First-principles data

At the r2SCAN+rVV10 level, an unsupported w-AlN(0001) film (P6_3mc, 6 cation layers) (2 by 2 cell, the positive face taking up 3 Cl⁻ and the negative face the same number of H⁺ for every 33 Å²) (remark: not checked against measurements) shows a surface stress along the cell's 6.20 Å edge (positive if tensile) of 1.33 N/m, a surface stress perpendicular to the cell's 6.20 Å edge (positive if tensile) of 0.73 N/m and a magnitude of the shear surface stress along the cell's 6.20 Å edge of 0.01 N/m.